As2KNbO8 (C2/c) by r²SCAN+rVV10 => G-modulus 23 GPa, Young modulus 54 GPa
Zn3FeInO6 (R3m) by r²SCAN+U => net magnetization after relaxing the spin orientations 0.00 T, net magnetisation per magnetic atom with non-collinear spins allowed 0.00 μB
BaBiNa (Pnma) by DFT-PBE => ΔH_f -0.78 eV atom⁻¹
MgZn2-type Mn2Th by DFT-r2SCAN => density ρ 9.25 g/cm3, E_coh 4.15 eV atom⁻¹, Fermi-level density of states 0.90 per eV per atom
Li4BaTe3 (Cmcm) by DFT-r2SCAN => ΔH_f -1.40 eV atom⁻¹
MnClF2 (P4/mmm) by DFT-r2SCAN => largest atomic magnetic moment 3.37 μB, μ_0M_s 0.68 T, absolute value of the spin polarization at E_F 100 %, energy gain of the FM state over the most stable alternative spin configuration 29 meV per magnetic atom
C2ClCsN2Ni (I4/mmm) by DFT-r2SCAN => largest atomic magnetic moment 1.62 μB, μ_0M_s 0.00 T, energy gain of the FM state over the most stable alternative spin configuration -2 meV per magnetic atom
Ca3Cu7Al2 (R-3m) by DFT-r2SCAN => net magnetization 0.00 μB/atom